Simulation summary

Calculations on AlAgAu4Mg2 in R-3m with WC (remark: doubtful: it includes the strain energy of another functional's geometry) yield a heat of formation of -0.49 eV atom⁻¹.